Simulation summary

Within r²SCAN, MgS2 in Pnnm is found to have a density ρ of 2.533 g/cm3, a mean nearest-neighbour (NN) spacing of 2.246 Å, a unit-cell parameter a of 4.924 Å, a cell length b of 6.099 Å, a unit-cell edge length c of 3.860 Å and a ⟨d_NN⟩ (S site, 4-fold coordination) of 2.463 Å.
ScIn3O6 in R3 was studied in LDA, where its cell volume per atom equals 12.3 Å³ per atom.